alpha-quartz silica, P dopant on an O site (PO), charge +1, spin 1, about C1 symmetry, nucleus: O with 2 Si at 1.59 to 1.62 Å, 3.09 Å from the atom with the most spin by PBEsol on HSE06 geometries (remark: the ground state is unsure) -> isotropic ¹⁷O hyperfine coupling a -2.42 MHz, axial ¹⁷O hyperfine coupling b (A∥ = a + 2b) -3.25 MHz, quadrupole coupling eQVzz/h of ¹⁷O -5.01 MHz, net spin on the atom (in its Voronoi cell) 0.045 electrons